alpha-CoV2O6 (C2/m) was studied in r2SCAN+U, where its avg. on-site spring constant k of Co equals 140 N/m, its avg. on-site spring constant k of V equals 634 N/m and its avg. on-site spring constant k of O equals 250 N/m.